Simulation summary

Compound	Symmetry	Case	Functional	Remark	Vertical emission energy if radiative (electron capture at charge +1) [eV]
monoclinic HfO<sub>2</sub>	P2<sub>1</sub>/c	Mg–vacancy defect pair (Mg<sub>Hf</sub>–Va<sub>O</sub>), O site with Hf coordination number 3 and average bond distance 2.08 Å, supercell moment 1 μB for charge +1, 0 μB for charge 0	HSE06	one charge is never the lowest (negative U); such energies were too low in their lab check	3.45